Calculated properties

Ag<sub>2</sub>Pd<sub>6</sub>Pt (C2/m) / DFT (PBEsol) (remark: without LO-TO splitting) / highest zone-center phonon: 209 cm-1
Au<sub>2</sub>Pd<sub>5</sub>Te (I4/mmm), (100) surface plane, thickness t = 6.1 Å / DFT (r2SCAN) / surface energy: 1.20 J/m2